Computed values

tetragonal V7Rh (space group I4/mmm) by DFT-PBEsol (remark: without LO-TO splitting) -> highest zone-center phonon frequency 316 cm⁻¹